At the r2SCAN for the defects, against the other code's G0W0 band edges level, BaZn2O3 in Cmc21 shows a p-type Fermi-level pinning energy relative to the G₀W₀ valence band maximum of 0.91 eV and an n-type doping limit below the G0W0 CBM of 0.24 eV.